Computed values

Crystal  Symmetry  Case  experimental value  Theory  Remark  Surface energy σ [J/m^2]
(110) tetragonal YScRhPt surface  P4mm  4.7 Å film  -  HSE06  doubtful: it includes the strain energy of another functional's geometry  1.2
(101) tetragonal BaRh2Ge2 surface  I4/mmm  11.8 Å film  -  PBEsol  -  1.4
(101) tetragonal Ti2Te surface  I4/mmm  13.0 Å film  -  PET-MAD-S 1.6 (machine-learned potential)  -  1.7
Ba2Ag  P-3m1  (10-10) surface, 4.1 Å film  -  PBEsol  -  0.5
tetragonal NiTa2O6 (nickel tantalate)  P42/mnm  (001) facet, 4.5 Å film  -  HSE06  -  2.9
(100) tetragonal Ir8Rh surface  I4/mmm  4.1 Å film  -  HISS  doubtful: it includes the strain energy of another functional's geometry  3.3
(11-20) rhombohedral SrHgO2 surface  R-3m  11.5 Å film  -  vdW-DF-C09  doubtful: it includes the strain energy of another functional's geometry  0.9
CsRbAuCl  R3m  (11-20) surface, 9.6 Å film  -  PET-OMAD-S (machine-learned potential)  -  0.2
(110) monoclinic Sr8RhAu2 surface  C2/m  7.6 Å film  -  BEEF-vdW  -  0.4
TiWSi4  C2/m  (001) surface, 14.1 Å film  -  optPBE-vdW  doubtful: it includes the strain energy of another functional's geometry  1.3
(010) monoclinic ordered InCl0.6I0.4 surface  C2/m  4.8 Å film  -  HSE06  -  0.0
(110) tetragonal Pd4AuCu surface  P4/mmm  11.7 Å film  -  PBEsol  -  1.8
RuNiCu2  R3m  (11-20) surface, 7.7 Å film  -  r²SCAN  doubtful: the cells may be in different spin or electronic states, so their differences needn't come from the stated change  2.3
(110) tetragonal MnFe3Ni surface  I4mm  7.9 Å film  -  PET-OMat-S (machine-learned potential)  -  2.2
In2GaAlTe4  C2  (100) surface, 10.5 Å film  -  WC  doubtful: it includes the strain energy of another functional's geometry  0.4
(100) tetragonal NpPd2Si2 surface  I4/mmm  4.0 Å film  -  HISS  not the ground state; doubtful: it includes the strain energy of another functional's geometry  1.5
FeCo3Ga2  P4/mmm  (110) surface, 8.0 Å film  -  PBEsol  -  2.0
(110) tetragonal Ta4Rh5In surface  P4/mmm  4.1 Å film  -  r²SCAN  -  2.3
(10-10) hexagonal Mg3Y3Pd2Au surface  P-62m  12.9 Å film  -  mBEEF  doubtful: it includes the strain energy of another functional's geometry  1.2
BaSrIrGa  R3m  (11-20) surface, 4.3 Å film  -  r²SCAN  -  0.5
(001) tetragonal TiVGe surface  I4/mmm  20.8 Å film  -  r²SCAN  -  1.7
(010) orthorhombic CoPTe surface  Pca21  11.6 Å film  -  LAK  doubtful: it includes the strain energy of another functional's geometry  0.4
(001) tetragonal AuHf surface  P4/nmm  12.5 Å film  -  r²SCAN  -  2.5
(100) triclinic NaPSe3 surface  P-1  17.6 Å film  -  SG4  doubtful: it includes the strain energy of another functional's geometry  0.1
(11-20) rhombohedral CuCoS2 surface  R-3m  11.6 Å film  -  HSE06  doubtful: it includes the strain energy of another functional's geometry  0.9
CV2  Pbcn  (110) surface, 10.6 Å film  -  HSEsol  doubtful: it includes the strain energy of another functional's geometry  3.6
(001) body-centered cubic vanadium surface  -  10.4 Å film  V (bcc, Im-3m): mean surface energy 2.5 J/m²  PBEsol  -  2.7
(001) triclinic SrPS4 surface  P-1  14.9 Å film  -  r2SCAN+rVV10  -  0.3
(010) monoclinic La3Ru2Cu4 surface  C2/m  4.2 Å film  -  r²SCAN  -  1.1
(100) tetragonal ScCoC2 surface  P4/nmm  11.6 Å film  -  MACE-MPA-0 (machine-learned potential)  -  2.0
(001) tetragonal Sc2TaNbGe2 surface  P-4m2  22.1 Å film  -  PBEsol  -  1.2
tetragonal ZnAl2Se4 (zinc aluminum selenide)  I-42m  (101) facet, 9.7 Å film  -  HSE06  -  0.5